Calculated properties

r2SCAN run on amorphous InGaZnO4, H atom (of a hydroxyl; nearest O at 0.972 and 2.10 Å; its O has Zn at 1.95 Å (which has 4 O), Zn at 2.17 Å (4 O), In at 2.27 Å (6 O)) at interstitial H (charge -1; as a hydroxyl; nearest metals Zn at 2.3 Å, In at 2.4 Å, Zn at 2.4 Å, Zn at 2.5 Å and Zn at 2.8 Å) (remark: such values missed their lab check, which had only other elements; a learned potential made the glass; it may ionize in a larger cell; metals trap two of the electrons, and in HSE06 such forms are almost never as stable as charge +1; includes a lasting rearrangement of the glass) finished: ²H quadrupole coupling constant C_Q = 0.277 MHz, η_Q = 0.04